crystal & case & functional & remark & segregation energy from the film's middle (negative if favorable) [eV per Lu] \\
\hline
isolated slab with 6 metal-atom layers built from bulk ferroelectric Pca21 ZrO$_2$ in the (001) orientation & polar along c, 1×2 in-plane supercell, 2 ion pairs adsorbed (OH⁻ on the positive side, H⁺ on the negative side), 2 substitutional lutetium on zirconium sites and 1 oxygen vacancy per 53 Å² supercell, dopants in the cation plane nearest the positive polar surface & PBEsol on r2SCAN+rVV10 geometries & the same calculation in r2SCAN+rVV10 missed its lab check; the doped film is only metastable with the dopants in the middle; includes a rearrangement of a face with the dopants in the middle & 0.055 \\
a free-standing (100) film of 6 cation layers cut from polar orthorhombic (Pca21) Hf0.5Zr0.5O2 & polar axis c, Hf and Zr in alternate planes, 1×2 cell, bare, doped with 2 Lu for Hf and 1 O vacancy per 51 Å² cell, dopants in the outermost cation layer at the face with the lower vacuum level before doping & LDA on r2SCAN+rVV10 geometries & the same calculation in r2SCAN+rVV10 missed its lab check; the doped film is only metastable; includes a rearrangement of a face with the dopants in the middle & -0.383 \\
a free-standing (0001) film of 7 cation layers cut from wurtzite (P63mc) AlN & 2×2 cell, with 3 × (OH⁻ added on the positive face and H⁺ added on the negative face), doped with 1 Lu for Al per 33 Å² cell, dopants in the outermost cation layer at the polarization's positive face & one-shot HSE06 on r2SCAN+rVV10 orbitals and geometries & the same calculation in r2SCAN+rVV10 missed its lab check; includes a lasting rearrangement of the host & -3.167 \\